Computed values

an O vacancy with added 2 H near the interface of amorphous SiO2 on amorphous InGaZnO4 (model 2) (2.3 Å into the amorphous InGaZnO4 from interface 1) was studied in HSE06 (remark: one site in one model; shallow levels aren't counted; the passivant doesn't stay bonded at the defect; the defect moves or rebonds away from this site; its depth differs with its charge), where its stable charge state across the a-InGaZnO4 band gap equals 4 e.